DFT results

Within r2SCAN with spin-orbit coupling, by independent particles and with the shift to HSE06's gap, at long wavelengths, CaTe$_2$O$_5$ (space group P2$_1$/c) (gap: HSE06, wavelength: 589, thickness: 500) is found to have an index of refraction n(λ → ∞) at the independent-particle level with spin-orbit effects of 1.94 and a long-wavelength birefringence in the independent-particle approximation with spin-orbit coupling of 0.115.
Within r2SCAN with spin-orbit coupling, by independent particles and with the shift to HSE06's gap, at long wavelengths, Pb$_4$(CO$_3$)Br$_6$·H$_2$O (space group P2$_1$/m) (gap: HSE06, wavelength: 589, thickness: 500) is found to have an index of refraction n(λ → ∞) at the independent-particle level with spin-orbit effects of 2.31 and a long-wavelength birefringence in the independent-particle approximation with spin-orbit coupling of 0.076.